DFT results

Within DFT (PBEsol), the (100) surface of AlGa2N3 (Cmc2_1, orthorhombic) (14.2-Å-thick slab) is found to have an E_vac − E_CBM of 3.68 eV. KRbGeI4 (Cmcm, orthorhombic) was studied in hybrid DFT (HSE06), where its ρ equals 3.728 g/cm³, its mean nearest-neighbour (NN) spacing equals 3.140 Å, its unit cell dimension a equals 8.293 Å, its b-axis lattice constant equals 18.25 Å, its cell parameter along the c axis equals 8.296 Å and its average distance between Rb and its 9 nearest neighbours equals 3.983 Å. Within PET-OMat-S (machine-learned potential), the (100) surface of Zr2AuC (Cmcm) (8.1 Å film) is found to have a surface formation energy of 1.92 J m⁻². The (11-20) surface of SrAuP (P-6m2, hexagonal) (4.3-Å-thick slab) was studied in PET-OMat-S (machine-learned potential), where its surface formation energy equals 0.71 J m⁻².